Relaxed structures from a DFT study of an O vacancy near the interface of orthorhombic Hf0.5Zr0.5O2(100) on amorphous Al2O3

They can include metastable forms and reference structures, such as a clean host or a free molecule. Learned potentials proposed many of the starting structures, and made any amorphous part.

A periodic cell (Al108Hf50O361Zr50), relaxed in HSE06:
569
Lattice="11.3553 11.343 0 -11.2586 11.343 0 0 0 24.4208" pbc="T T T"
O -4.147 15.305 0.049
O -7.692 8.173 0.12
O 3.616 8.173 0.118
O -3.767 8.667 0.103
O 7.537 8.669 0.106
O -6.826 10.778 0.095
O 4.481 10.778 0.096
O -5.056 12.941 0.094
O 6.253 12.94 0.098
O 7.16 15.305 0.056
O 1.381 3.392 0.168
O -2.678 6.101 0.171
O 1.427 14.735 0.167
O -6.558 15.834 0.231
O 4.75 15.835 0.234
O -2.63 17.446 0.171
O -1.232 10.07 0.391
O 10.075 10.069 0.393
O -0.171 6.457 0.516
O -9.5 10.988 0.52
O 1.808 10.989 0.52
O -2.276 13.528 0.495
O 9.028 13.527 0.495
O -0.123 17.8 0.517
Zr -4.898 11.112 0.945
Zr 6.41 11.111 0.947
Zr 4.144 6.382 1.055
Zr -9.351 12.981 1.133
Zr 1.958 12.982 1.132
Zr -2.391 15.589 1.148
Zr 4.193 17.725 1.058
Zr -2.438 4.245 1.151
Zr -0.206 8.311 1.23
Zr -0.157 19.653 1.23
Hf 1.074 5.063 1.417
Hf 1.124 16.406 1.419
Hf -3.752 7.209 1.505
Hf -8.062 9.732 1.463
Hf 3.246 9.731 1.462
Hf -5.722 14.385 1.464
Hf 5.587 14.385 1.467
Hf -3.703 18.553 1.506
Hf -1.39 11.958 1.55
Hf 9.915 11.957 1.553
O -7.484 13.171 1.803
O 3.824 13.17 1.805
O -3.154 10.96 1.961
O 8.152 10.957 1.964
O -0.661 4.051 2.083
O 1.536 8.609 2.074
O -0.612 15.395 2.08
O 1.582 19.954 2.077
O -5.381 6.186 2.239
O 5.928 6.184 2.235
O -1.859 7.923 2.419
O -1.809 19.267 2.422
O 0.413 1.143 2.489
O 2.794 5.645 2.52
O -6.223 10.219 2.464
O 5.085 10.217 2.464
O 0.463 12.487 2.489
O 2.843 16.99 2.523
O -3.955 14.757 2.56
O 7.353 14.757 2.565
O -7.455 8.006 2.739
O 3.855 8.004 2.736
O -5.208 12.564 2.706
O 6.1 12.563 2.709
O 1.622 3.402 2.788
O -2.942 5.669 2.798
O 1.672 14.747 2.788
O -2.892 17.012 2.798
O -0.755 10.293 2.874
O -0.707 21.637 2.877
O 0.38 6.417 3.095
O 7.1 8.547 3.106
O -4.208 8.55 3.099
O -8.661 10.95 3.119
O 2.647 10.95 3.117
O 0.429 17.76 3.097
O -1.862 13.12 3.21
O 9.443 13.119 3.212
O -6.379 15.297 3.213
O 4.928 15.298 3.216
Zr -2.514 9.654 3.705
Zr 8.796 9.654 3.711
Zr -6.914 11.976 3.726
Zr 4.394 11.978 3.725
Zr -0.161 2.886 3.781
Zr 2.111 7.43 3.786
Zr -0.112 14.235 3.778
Zr 2.156 18.776 3.792
Zr -4.716 5.129 3.863
Zr -4.667 16.47 3.859
Hf 3.072 4.081 4.112
Hf -1.422 6.365 4.076
Hf -5.979 8.649 4.088
Hf 5.329 8.647 4.089
Hf -10.506 10.894 4.107
Hf 0.802 10.897 4.1
Hf -3.699 13.184 4.076
Hf 7.608 13.185 4.081
Hf 3.121 15.43 4.115
Hf -1.371 17.712 4.078
O -3.572 11.118 4.631
O 7.733 11.115 4.636
O -8.067 13.366 4.632
O 3.243 13.369 4.634
O -1.287 4.337 4.673
O -5.849 6.617 4.709
O 5.456 6.615 4.704
O 0.96 8.865 4.654
O -1.238 15.684 4.67
O 1.003 20.206 4.662
O 0.155 1.28 5.127
O 2.418 5.824 5.12
O -2.084 8.101 5.086
O -6.61 10.39 5.116
O 4.696 10.389 5.114
O 0.206 12.628 5.126
O 2.467 17.172 5.124
O -2.038 19.444 5.091
O -4.315 14.877 5.181
O 6.991 14.878 5.186
O 1.321 3.544 5.412
O -3.202 5.827 5.383
O -7.742 8.123 5.388
O 3.562 8.12 5.382
O -0.919 10.369 5.446
O -5.443 12.637 5.376
O 5.862 12.64 5.377
O 1.372 14.891 5.411
O -3.156 17.172 5.381
O -0.877 21.709 5.452
O -0.168 6.576 5.808
O -4.67 8.863 5.798
O 6.631 8.857 5.816
O -9.206 11.093 5.833
O 2.101 11.097 5.832
O -2.407 13.375 5.824
O 8.894 13.367 5.833
O -6.905 15.642 5.837
O 4.401 15.644 5.842
O -0.124 17.92 5.813
Zr -2.556 4.078 6.414
Zr 4.228 6.356 6.4
Zr -0.297 8.631 6.402
Zr -4.793 10.898 6.391
Zr 6.515 10.901 6.392
Zr -9.309 13.124 6.408
Zr 2.008 13.132 6.407
Zr -2.506 15.423 6.412
Zr 4.28 17.707 6.41
Zr -0.255 19.977 6.422
Hf 0.963 5.14 6.723
Hf -3.54 7.421 6.713
Hf -8.049 9.696 6.748
Hf 3.258 9.699 6.735
Hf 10.016 11.941 6.746
Hf -1.274 11.959 6.726
Hf -5.763 14.213 6.745
Hf 5.541 14.215 6.748
Hf 1.016 16.489 6.725
Hf -3.488 18.755 6.711
O -0.725 3.993 7.311
O -5.226 6.272 7.26
O 6.077 6.268 7.254
O 1.531 8.602 7.304
O -2.99 10.833 7.318
O 8.298 10.817 7.338
O -7.477 13.065 7.306
O 3.835 13.059 7.314
O -0.674 15.335 7.31
O 1.584 19.939 7.309
O 0.451 1.115 7.735
O 2.731 5.665 7.706
O 0.513 12.456 7.732
O 2.784 17.014 7.708
O -1.778 7.955 7.761
O -6.256 10.207 7.795
O 5.053 10.198 7.79
O -3.994 14.755 7.756
O 7.31 14.757 7.761
O -1.742 19.29 7.766
O -2.856 5.674 7.99
O -7.406 7.959 8.01
O 3.886 7.953 7.993
O -0.66 10.208 8.038
O -5.114 12.496 8.042
O 6.191 12.495 8.045
O -2.806 17.009 7.982
O -0.618 21.542 8.05
O 1.613 3.389 8.058
O 1.664 14.737 8.058
O 0.385 6.298 8.449
O 0.44 17.644 8.449
O -4.13 8.525 8.451
O 7.16 8.477 8.504
O -8.615 10.821 8.5
O 2.708 10.803 8.505
O -1.843 13.118 8.482
O 9.454 13.123 8.488
O -6.351 15.323 8.486
O 4.957 15.333 8.489
Zr -4.674 5.162 9.013
Zr 2.112 7.381 9.007
Zr -6.866 11.923 9.048
Zr -4.627 16.501 9.007
Zr 2.18 18.725 9.014
Zr -0.194 2.862 9.053
Zr -2.455 9.713 9.084
Zr 8.791 9.685 9.143
Zr 4.454 11.913 9.06
Zr -0.141 14.205 9.051
Hf -10.489 10.809 9.296
Hf 0.837 10.812 9.293
Hf -1.363 17.725 9.347
Hf 3.108 4.004 9.364
Hf -1.419 6.392 9.356
Hf 5.358 8.549 9.369
Hf -5.912 8.576 9.408
Hf -3.642 13.195 9.42
Hf 7.656 13.207 9.421
Hf 3.159 15.342 9.372
O -5.915 6.538 9.834
O 5.357 6.517 9.81
O 0.944 8.816 9.924
O 3.255 13.307 9.941
O 1.008 20.156 9.93
O -1.218 4.372 10.003
O -3.573 11.175 9.983
O 7.711 11.188 9.994
O -8.038 13.318 9.952
O -1.177 15.712 9.997
O 2.466 5.734 10.241
O 2.516 17.075 10.242
O 0.207 1.19 10.307
O 0.267 12.529 10.299
O -4.214 14.939 10.337
O 7.09 14.942 10.345
O -1.994 8.12 10.418
O -1.935 19.438 10.428
O -3.227 5.888 10.548
O -6.547 10.335 10.51
O 4.851 10.266 10.51
O -3.194 17.245 10.534
O 3.513 8.062 10.65
O -0.985 10.436 10.635
O 1.322 3.481 10.719
O -7.763 8.061 10.671
O 10.318 10.427 10.653
O -5.503 12.694 10.721
O 5.778 12.698 10.713
O 1.366 14.823 10.722
O -4.508 8.903 11.006
O -0.168 6.621 11.174
O -9.175 10.928 11.201
O 2.173 10.928 11.187
O -2.352 13.376 11.161
O 8.952 13.374 11.164
O -6.873 15.595 11.237
O 4.422 15.578 11.232
O -0.111 17.958 11.173
Zr -9.371 12.9 11.53
Zr 1.934 12.899 11.529
Zr 4.103 6.288 11.628
Zr -2.633 15.523 11.647
Zr 4.161 17.618 11.642
Zr -2.675 4.162 11.657
Zr -0.236 8.762 11.652
Zr -4.781 10.864 11.703
Zr 6.58 10.862 11.705
Zr -0.172 20.103 11.658
Hf 0.805 5.058 11.884
Hf 0.858 16.401 11.892
Hf -3.358 18.812 11.933
Hf -3.423 7.421 11.963
Hf -7.904 9.541 12.121
Hf 3.421 9.529 12.118
O 5.911 7.028 12.233
Hf -1.245 11.964 12.175
Hf 10.083 11.968 12.176
Hf -5.932 14.076 12.226
Hf 5.376 14.063 12.232
O -5.395 6.849 12.342
O -0.848 4.137 12.657
O 2.355 5.939 12.724
O -2.858 10.69 12.715
O 8.471 10.718 12.732
O -0.81 15.488 12.657
O 2.41 17.279 12.734
O 1.518 8.548 12.788
O -7.843 13.333 12.77
O 3.457 13.331 12.771
O 1.571 19.886 12.797
O 0.403 1.661 12.931
O 0.435 13.002 12.922
O -4.157 14.737 12.955
O 7.154 14.72 12.963
O -2.987 5.712 13.1
O -1.622 8.096 13.129
O -0.167 10.367 13.106
O -2.961 17.086 13.068
O -1.556 19.446 13.129
O -0.115 21.711 13.118
O -6.09 9.795 13.184
O 5.235 9.766 13.181
O 6.138 12.249 13.223
O -5.149 12.259 13.214
O -7.481 7.709 13.44
O 3.822 7.703 13.419
O -3.909 8.26 13.833
O 7.418 8.276 13.82
O -1.865 1.99 13.908
Al -0.332 2.998 13.948
O 1.37 3.892 13.915
Al -5.671 7.808 13.893
Al 5.642 7.877 13.85
O -8.421 10.445 13.909
O 2.895 10.439 13.902
O -1.831 13.33 13.904
Al -0.296 14.34 13.94
O 1.412 15.229 13.913
Al 2.113 7.172 14.044
Al -2.63 9.515 14.083
Al 8.697 9.526 14.084
O -6.847 15.159 14.138
O 4.458 15.154 14.141
Al 2.168 18.512 14.054
Al 2.89 2.919 14.195
Al 1.218 9.923 14.191
Al 2.935 14.26 14.193
Al 1.265 21.267 14.204
Al -3.341 14.085 14.356
Al 7.976 14.076 14.364
O 0.316 6.391 14.471
O 0.369 17.73 14.473
Al -3.619 5.752 14.747
O 5.924 6.111 14.709
Al -1.124 7.37 14.741
Al -3.579 17.119 14.722
Al -1.067 18.718 14.74
O -5.372 6.089 14.794
Al -4.852 11.678 14.843
Al 6.454 11.675 14.848
Al -7.081 9.948 15.016
Al 4.219 9.953 15.028
Al 4.479 5.208 15.179
Al 4.527 16.526 15.205
O 2.759 5.835 15.348
O 1.597 8.438 15.288
O -3.522 10.557 15.271
O 7.787 10.555 15.273
O 1.641 19.777 15.296
O -3.21 4.15 15.414
Al 0.969 4.982 15.403
O -1.266 9.068 15.4
O -3.173 15.511 15.394
Al 1.014 16.318 15.405
O 2.809 17.166 15.36
O -1.211 20.412 15.405
O -6.02 8.531 15.495
O 5.283 8.534 15.485
O -4.252 13.162 15.492
O 7.061 13.155 15.497
O -0.498 3.888 15.589
O -10.517 10.982 15.647
O 0.791 10.982 15.637
O -8.913 13.459 15.558
O 2.395 13.456 15.556
O -0.459 15.231 15.582
O -2.38 6.611 15.735
O -2.332 17.96 15.72
O -6.233 11.323 15.812
O 5.073 11.324 15.818
O -8.054 9.931 16.536
O 3.245 9.938 16.541
Al -9.59 12.255 16.514
Al 1.719 12.251 16.512
Al -0.282 9.974 16.586
Al -1.9 15.355 16.639
Al -0.231 21.316 16.596
Al -1.934 4.002 16.654
O 4.46 4.925 16.933
Al -5.175 8.155 17.003
Al 6.13 8.16 16.992
Al 2.211 8.643 16.953
Al -3.086 10.312 16.965
Al 8.221 10.312 16.967
O 4.498 16.248 16.958
Al 2.264 19.985 16.957
O 1.173 5.241 17.222
Al -3.927 13.339 17.188
Al 7.385 13.339 17.193
O 1.215 16.577 17.225
O -2.219 2.338 17.27
O -3.44 8.637 17.334
O 7.865 8.637 17.332
O -2.176 13.69 17.256
O -4.651 6.468 17.432
O -1.482 10.919 17.44
O 9.825 10.913 17.449
O -4.602 17.811 17.4
Al 2.928 5.669 17.474
Al -6.959 11.002 17.499
Al 4.347 11.005 17.504
Al 2.969 17.006 17.483
Al -2.746 6.885 17.679
Al -2.698 18.231 17.666
O 0.48 1.392 17.757
O 3.088 7.387 17.776
O 0.715 9.169 17.81
O -3.939 11.65 17.767
O 7.365 11.648 17.768
O 0.53 12.735 17.75
O 3.134 18.724 17.782
O 0.769 20.512 17.817
O -5.953 9.42 17.936
O 5.353 9.421 17.931
O -8.466 11.977 17.858
O 2.843 11.982 17.86
O -4.811 14.578 17.881
O 6.501 14.576 17.89
Al -5.311 16.214 17.898
Al 5.993 16.21 17.912
O -2.32 5.083 17.991
O -2.28 16.431 17.981
Al -1.186 1.216 18.192
Al -1.138 12.569 18.173
O -0.975 7.15 18.267
O -0.929 18.494 18.262
Al 0.218 5.851 18.599
Al 0.261 17.193 18.599
O 5.111 11.646 19.009
O -6.195 11.651 19.001
Al -9.613 12.421 19.18
Al 1.691 12.421 19.18
O 3.105 5.34 19.295
Al 0.045 8.337 19.312
O 3.147 16.682 19.305
Al 0.092 19.679 19.312
O 1.214 6.998 19.493
Al -4.372 11.447 19.477
Al 6.939 11.449 19.479
O 1.257 18.337 19.496
Al -6.315 9.212 19.617
Al 4.995 9.217 19.614
O -3.326 6.808 19.727
O -5.396 16.29 19.665
O 5.908 16.286 19.678
O -3.282 18.153 19.721
O -1.132 2.093 19.77
O 1.664 2.834 19.756
O -0.46 4.721 19.769
Al 3.053 7.243 19.763
O -8.091 9.195 19.844
O 3.219 9.199 19.843
O -1.089 13.431 19.759
O 1.708 14.176 19.757
O -0.421 16.061 19.764
Al 3.098 18.581 19.768
O -6.321 7.475 19.875
O 4.988 7.478 19.869
Al -2.269 5.135 19.959
O -10.78 11.184 19.991
O 0.526 11.183 19.989
Al -2.227 16.48 19.953
O -1.473 8.901 20.144
O -2.527 11.495 20.08
O 8.79 11.5 20.07
O -1.426 20.244 20.144
Al 3.037 3.88 20.247
O -3.191 3.695 20.32
Al 6.305 6.463 20.349
O -6.821 14.182 20.332
O 4.485 14.18 20.338
O -3.144 15.038 20.314
Al 3.083 15.22 20.252
Al 0.065 3.184 20.41
Al -5 6.461 20.351
O -4.915 10.019 20.366
O 6.399 10.018 20.366
Al -6.814 12.425 20.447
O -4.473 12.98 20.363
O 6.838 12.979 20.369
Al 0.106 14.524 20.405
O -8.493 11.88 20.511
O 2.81 11.881 20.512
Al 4.489 12.424 20.451
Al -4.994 14.729 20.47
Al 6.314 14.727 20.48
Al -2.682 13.304 20.643
Al 8.63 13.307 20.646
Al -1.071 10.594 20.669
Al 10.239 10.592 20.671
Al -9.253 10.236 20.753
Al 2.053 10.236 20.753
O 0.826 8.935 20.978
O 0.872 20.279 20.979
Al -2.4 7.697 21.15
Al -2.354 19.04 21.147
O -1.985 5.99 21.567
O -1.94 17.334 21.563
O 3.037 7.168 21.811
O 3.082 18.511 21.814
O 2.494 4.292 21.938
O 2.539 15.633 21.941
O -3.567 8.713 22.038
O 7.741 8.711 22.04
O -6.263 11.645 21.973
O 5.042 11.643 21.974
O 0.195 2.751 22.122
O -4.886 6.259 22.088
Al -4.995 10.296 22.117
Al 6.311 10.297 22.118
O 0.238 14.092 22.117
O -4.841 17.603 22.084
O -5.041 14.876 22.284
O 6.27 14.873 22.291
Al 0.266 8.114 22.415
O -8.524 10.091 22.423
O 2.782 10.091 22.422
O -1.017 10.557 22.422
O 10.289 10.557 22.423
O -2.541 13.409 22.411
O 8.771 13.408 22.414
Al 0.314 19.456 22.416
O 0.465 6.356 22.45
O 0.512 17.698 22.451
O -6.012 8.889 22.569
O 5.295 8.89 22.567
Al 2.123 5.901 22.651
Al 2.17 17.242 22.653
Al -7.715 8.548 22.811
Al 3.592 8.548 22.809
Al 1.772 2.975 22.916
O -1.445 7.981 22.902
Al 1.814 14.315 22.915
O -1.397 19.323 22.902
Al -4.712 7.781 23.119
Al 6.593 7.781 23.118
Al -7.626 11.481 23.109
Al 3.679 11.481 23.111
Al -1.249 5.998 23.297
Al -1.202 17.341 23.295
Al -1.134 2.466 23.429
Al -2.466 9.575 23.413
Al 8.84 9.575 23.413
O -3.892 10.86 23.406
O 7.416 10.86 23.405
O -8.543 12.94 23.391
O 2.762 12.94 23.39
Al -3.988 13.848 23.387
Al -1.09 13.809 23.427
Al 7.326 13.846 23.396
Al -5.206 16.331 23.413
Al 6.103 16.33 23.417
O -1.271 4.222 23.785
O 0.806 8.935 23.841
Al 0.236 10.673 23.828
O -1.225 15.566 23.782
O 0.854 20.277 23.842
Al 0.284 22.016 23.829
O -0.176 1.089 24.237
O -0.128 12.433 24.235
O -5.385 6.685 24.342
O 5.921 6.684 24.339
O 2.424 5.825 24.377
O 2.472 17.168 24.379
